{"compound": "amorphous form of AlOF", "system": "ligand transfer F* + Si(CH3)3(NMe2) → NMe2* + SiF(CH3)3, which hands NMe2 to a top Al atom (originally bonded to 4 F and 2 O), 1.39 nm² cell", "method": "r2SCAN+rVV10", "remark": "one site of one small amorphous model; the starting site has a lower form", "length of the new N-Al bond in the product [Å]": 2.12}